First-principles data

[HSE06] DyLiO2 (space group P21/c) (remark: 4f levels left out): calculated band gap = 5.61 eV
[r2SCAN] In2CaS4 (space group Imma): ε∞ (r2SCAN) = 6.24